## Ga4In3PAs6 (Cm, No. 8)
hybrid DFT (HSE06) results
formation energy: -0.40 eV/atom

## Zr4C2TeSe (P-6m2)
DFT (r2SCAN) results
formation energy: -1.25 eV/atom